Computed values

According to r2SCAN+rVV10, Mg-Zr co-doped wurtzite GaN with 8.33% Mg and 8.33% Zr on the cation sites (stress-free, one quasi-random Ga40Mg4Zr4N48 cell) has a mean Bader charge of Ga of 1.66 e, a mean Bader charge of Mg of 1.70 e, a mean Bader charge of Zr of 2.30 e and a mean Bader charge of N of -1.71 e.
At the r2SCAN+rVV10 level, layered hexagonal (held flat) GaN with Gd on 33.3% of the cation sites (stress-free, one quasi-random Ga32Gd16N48 cell) shows a mean Bader charge of Ga of 1.61 e, a mean Bader charge of Gd of 1.90 e and a mean Bader charge of N of -1.71 e.
According to r2SCAN+rVV10, GaN in the flat-layer P6_3/mmc-type hexagonal structure (planarity imposed), 25% of cation sites occupied by B (stress-free, one quasi-random Ga36B12N48 cell) has a mean Bader charge of Ga of 1.68 e, a mean Bader charge of B of 2.26 e and a mean Bader charge of N of -1.83 e.
At the r2SCAN+rVV10 level, wurtzite GaN:Hf with 6.25% cation-site substitution and 2.08% of cation sites vacant for charge compensation (stress-free, one quasi-random Ga44Hf3N48 cell) shows a mean Bader charge of Ga of 1.66 e, a mean Bader charge of Hf of 2.36 e and a mean Bader charge of N of -1.67 e.
According to r2SCAN+rVV10, zb-GaN:Zn,Ta with Zn on 4.17% and Ta on 2.08% of cation sites (stress-free, one quasi-random Ga45Zn2TaN48 cell) has a mean Bader charge of Ga of 1.65 e, a mean Bader charge of Ta of 2.50 e, a mean Bader charge of Zn of 1.11 e and a mean Bader charge of N of -1.65 e.
At the r2SCAN+rVV10 level, GaN in the flat-layer P6_3/mmc-type hexagonal structure (planarity imposed), 16.7% of cation sites occupied by Sc (clamped to the wurtzite phase's (0001) plane at +2% biaxial strain, one quasi-random Ga40Sc8N48 cell) shows a mean Bader charge of Ga of 1.69 e, a mean Bader charge of Sc of 1.89 e and a mean Bader charge of N of -1.73 e.
According to r2SCAN+rVV10, wurtzite GaN with 16.7% Lu on the cation sublattice ((0001) film at -1% biaxial strain, one quasi-random Ga40Lu8N48 cell) has a mean Bader charge of Ga of 1.65 e, a mean Bader charge of Lu of 1.95 e and a mean Bader charge of N of -1.70 e.
According to r2SCAN+rVV10, rock salt GaN with Zn on 12.5% of the cation sites and Ti on 12.5% of the cation sites (stress-free, one quasi-random Ga36Zn6Ti6N48 cell) has a mean Bader charge of Ga of 1.75 e, a mean Bader charge of Ti of 2.10 e, a mean Bader charge of Zn of 1.21 e and a mean Bader charge of N of -1.73 e.
At the r2SCAN+rVV10 level, Ga-doped antipolar orthorhombic Pbca Hf<sub>0.5</sub>Zr<sub>0.5</sub>O<sub>2</sub> with 18.8% Ga on the cation sites and 4.69% charge-compensating O vacancies on the O sites (stress-free, one quasi-random Hf13Zr13Ga6O61 cell) shows a mean Bader charge of Ga of 1.99 e, a mean Bader charge of Hf of 2.72 e, a mean Bader charge of Zr of 2.68 e and a mean Bader charge of O of -1.35 e.
According to r2SCAN+rVV10, GaN in the flat-layer P6_3/mmc-type hexagonal structure (planarity imposed), 16.7% of cation sites occupied by La (clamped to the wurtzite phase's (0001) plane at -3% biaxial strain, one quasi-random Ga40La8N48 cell) has a mean Bader charge of Ga of 1.59 e, a mean Bader charge of La of 1.90 e and a mean Bader charge of N of -1.64 e.
According to r2SCAN+rVV10, zincblende GaN with 16.7% Nd cation substitution (stress-free, one quasi-random Ga40Nd8N48 cell) has a mean Bader charge of Ga of 1.62 e, a mean Bader charge of Nd of 1.86 e and a mean Bader charge of N of -1.66 e.
At the r2SCAN+rVV10 level, wurtzite GaN with La on 8.33% of the cation sites ((0001) film at +1% biaxial strain, one quasi-random Ga44La4N48 cell) shows a mean Bader charge of Ga of 1.64 e, a mean Bader charge of La of 1.86 e and a mean Bader charge of N of -1.66 e.
At the r2SCAN+rVV10 level, zincblende GaN with 8.33% Yb cation substitution (stress-free, one quasi-random Ga44Yb4N48 cell) shows a mean Bader charge of Ga of 1.64 e, a mean Bader charge of Yb of 1.92 e and a mean Bader charge of N of -1.66 e.
At the r2SCAN+rVV10 level, Ga-doped antipolar orthorhombic Pbca Hf<sub>0.5</sub>Zr<sub>0.5</sub>O<sub>2</sub> with 6.25% Ga on the cation sites and 1.56% charge-compensating O vacancies on the O sites (clamped to the polar phase's (111) plane at 0% biaxial strain, in its own lowest orientation, one quasi-random Hf15Zr15Ga2O63 cell) shows a mean Bader charge of Ga of 2.00 e, a mean Bader charge of Hf of 2.73 e, a mean Bader charge of Zr of 2.68 e and a mean Bader charge of O of -1.35 e.
According to r2SCAN+rVV10, layered hexagonal phase of GaN containing zinc at 4.17% and niobium at 2.08% of the cation sites, constrained to stay flat (stress-free, one quasi-random Ga45Zn2NbN48 cell) has a mean Bader charge of Ga of 1.70 e, a mean Bader charge of Zn of 1.14 e, a mean Bader charge of Nb of 2.40 e and a mean Bader charge of N of -1.70 e.
At the r2SCAN+rVV10 level, O-doped layered hexagonal GaN, held flat, with O on 12.5% of anion sites and 4.17% of cation sites vacant for compensation (stress-free, Ga46N42O6 cell) shows a mean Bader charge of Ga of 1.73 e, a mean Bader charge of N of -1.71 e and a mean Bader charge of O of -1.33 e.
At the r2SCAN meta-GGA level, a random wurtzite Ga0.75Sc0.25N alloy shows a mean Bader charge of Ga of 1.65 e, a mean Bader charge of Sc of 1.90 e and a mean Bader charge of N of -1.71 e.
At the r2SCAN+rVV10 level, GaN in the flat-layer P6_3/mmc-type hexagonal structure (planarity imposed), 4.17% of cation sites occupied by B (clamped to the wurtzite phase's (0001) plane at +3% biaxial strain, one quasi-random Ga46B2N48 cell) shows a mean Bader charge of Ga of 1.70 e, a mean Bader charge of B of 2.26 e and a mean Bader charge of N of -1.72 e.
According to r2SCAN meta-GGA, a random zinc-blende Ga0.25Al0.75As alloy has a mean Bader charge of Ga of 0.78 e, a mean Bader charge of Al of 2.11 e and a mean Bader charge of As of -1.78 e.
At the r2SCAN+rVV10 level, Ca-Hf co-doped wurtzite GaN with 4.17% Ca and 4.17% Hf on the cation sites (stress-free, one quasi-random Ga44Ca2Hf2N48 cell) shows a mean Bader charge of Ga of 1.66 e, a mean Bader charge of Ca of 1.45 e, a mean Bader charge of Hf of 2.35 e and a mean Bader charge of N of -1.68 e.
At the r2SCAN+rVV10 level, wurtzite GaN with Ge on 18.8% of the cation sites and compensating vacancies on 6.25% of the cation sites (stress-free, one quasi-random Ga36Ge9N48 cell) shows a mean Bader charge of Ga of 1.68 e, a mean Bader charge of Ge of 2.08 e and a mean Bader charge of N of -1.65 e.
According to r2SCAN+rVV10, polar orthorhombic (Pca21) Hf<sub>0.5</sub>Zr<sub>0.5</sub>O<sub>2</sub> with Ga on 12.5% of the cation sites and Ta on 12.5% of the cation sites (stress-free, one quasi-random Hf12Zr12Ga4Ta4O64 cell) has a mean Bader charge of Ga of 2.02 e, a mean Bader charge of Hf of 2.73 e, a mean Bader charge of Zr of 2.69 e, a mean Bader charge of Ta of 3.04 e and a mean Bader charge of O of -1.33 e.
According to r2SCAN+rVV10, GaN in the NaCl (B1) structure containing 8.33% calcium and 8.33% hafnium on the metal sites (stress-free, one quasi-random Ga40Ca4Hf4N48 cell) has a mean Bader charge of Ga of 1.71 e, a mean Bader charge of Hf of 2.44 e, a mean Bader charge of Ca of 1.44 e and a mean Bader charge of N of -1.75 e.
At the r2SCAN+rVV10 level, layered hexagonal phase of GaN containing zinc at 12.5% and zirconium at 12.5% of the cation sites, constrained to stay flat (stress-free, one quasi-random Ga36Zn6Zr6N48 cell) shows a mean Bader charge of Ga of 1.69 e, a mean Bader charge of Zr of 2.32 e, a mean Bader charge of Zn of 1.13 e and a mean Bader charge of N of -1.70 e.
At the r2SCAN+rVV10 level, wurtzite GaN with 25% Sc on the cation sublattice ((0001) film at +1% biaxial strain, one quasi-random Ga36Sc12N48 cell) shows a mean Bader charge of Ga of 1.65 e, a mean Bader charge of Sc of 1.90 e and a mean Bader charge of N of -1.71 e.
According to r2SCAN+rVV10, Zn-Si co-doped wurtzite GaN with 16.7% Zn and 16.7% Si on the cation sites (stress-free, one quasi-random Ga32Zn8Si8N48 cell) has a mean Bader charge of Ga of 1.67 e, a mean Bader charge of Zn of 1.12 e, a mean Bader charge of Si of 3.14 e and a mean Bader charge of N of -1.83 e.
According to r2SCAN+rVV10, Ca-Ge co-doped wurtzite GaN with 25% Ca and 25% Ge on the cation sites (stress-free, one quasi-random Ga24Ca12Ge12N48 cell) has a mean Bader charge of Ga of 1.64 e, a mean Bader charge of Ca of 1.46 e, a mean Bader charge of Ge of 2.01 e and a mean Bader charge of N of -1.68 e.
According to r2SCAN+rVV10, Li-Ti co-doped wurtzite GaN with 4.17% Li and 8.33% Ti on the cation sites (stress-free, one quasi-random Ga42Ti4Li2N48 cell) has a mean Bader charge of Ga of 1.66 e, a mean Bader charge of Ti of 2.05 e, a mean Bader charge of Li of 0.87 e and a mean Bader charge of N of -1.66 e.
According to r2SCAN+rVV10, wurtzite GaN with 16.7% Lu on the cation sublattice (stress-free, one quasi-random Ga40Lu8N48 cell) has a mean Bader charge of Ga of 1.65 e, a mean Bader charge of Lu of 1.96 e and a mean Bader charge of N of -1.70 e.
At the r2SCAN+rVV10 level, NaCl-type GaN with Yb substituting 4.17% of the cations (stress-free, one quasi-random Ga46Yb2N48 cell) shows a mean Bader charge of Ga of 1.75 e, a mean Bader charge of Yb of 1.99 e and a mean Bader charge of N of -1.76 e.
At the r2SCAN+rVV10 level, wurtzite GaN with 41.7% In on the cation sublattice (stress-free, one quasi-random Ga28In20N48 cell) shows a mean Bader charge of Ga of 1.65 e, a mean Bader charge of In of 1.56 e and a mean Bader charge of N of -1.61 e.
At the r2SCAN+rVV10 level, antipolar orthorhombic ZrO<sub>2</sub> (Pbca) with 12.5% of the cations replaced by Ga and 6.25% of the anions by F (stress-free, one quasi-random Zr28Ga4O60F4 cell) shows a mean Bader charge of Ga of 2.01 e, a mean Bader charge of Zr of 2.69 e, a mean Bader charge of O of -1.34 e and a mean Bader charge of F of -0.81 e.